Computed values

crystal & space group & case & method & calculated band gap [eV] \\
\hline
trigonal Mn$_{2}$FeSSe$_{2}$ & P3m1, no. 156 & - & LDA & 0.00 \\
Mg3CdZn2O6 & Cm & -1% biaxial strain in the (001) plane & PBE0@PBE & 3.65 \\
tetragonal SrLaCuO$_{4}$ & I4mm, no. 107 & +3% biaxial strain parallel to (001), zero out-of-plane strain & PBEsol & 0.00 \\
rhombohedral NaHF$_{2}$ & R$\bar{3}$m, no. 166 & under uniaxial strain of -1.2% in the [0001] direction & HSE06@PBE & 9.07 \\